DFT results

With r2SCAN shifted to the HSE06 gap, we obtain for BaCu2As2O8 (space group P21/c, monoclinic) a zero-frequency electronic refractive index of 1.79, an ε_∞ of 3.21, a 589 nm refractive index of 1.82, a long-wavelength birefringence of 0.032, a refractive-index anisotropy at 589 nm of 0.040 and a reciprocal dispersive power of 31.